When ordered Cs0.5Li0.5Br0.75Cl0.25 (P4mm) is calculated with revPBE+D3(BJ), the average electron effective mass is 0.38 m_e. We ran GGA-PBEsol on ordered Ta0.5Nb0.5N (Pc) (remark: doubtful) and found that its average electron effective mass is 0.50 m_e. When Mn2BiSbSe4I2 (Cm) is calculated with GGA-PBE, the average electron effective mass is 0.96 m_e. We ran GGA-PBE on NaInF4 (R-3m) and found that its average electron effective mass is 0.56 m_e. When ordered NaTa0.5Nb0.5O3 (R3) is calculated with GGA-PBEsol, the average electron effective mass is 0.71 m_e. We ran GGA-PBE on ordered In0.5Ga0.5N (C2/m) and found that its average electron effective mass is 0.27 m_e. We ran r2SCAN+D3(BJ) on an isolated sheet of ordered W0.25Mo0.75S2 (Cm) (1 monolayer) and found that its average electron effective mass is 0.41 m_e. We ran GGA-PBE on Zr3Si3N8 (Pm) (remark: doubtful) and found that its average electron effective mass is 0.79 m_e. When ordered Hf0.5Zr0.125Ti0.375S2 (P-3m1) is calculated with r2SCAN+D3(BJ), the average electron effective mass is 0.76 m_e. We ran r²SCAN on α-CsPbI3 (Pm-3m) and found that its average electron effective mass is 0.18 m_e. When BiSbSeTe2 (R3m) is calculated with r2SCAN+rVV10, the average electron effective mass is 0.18 m_e. When Cu3In2AlO6 (C2/m) is calculated with GGA-PBEsol, the average electron effective mass is 0.50 m_e.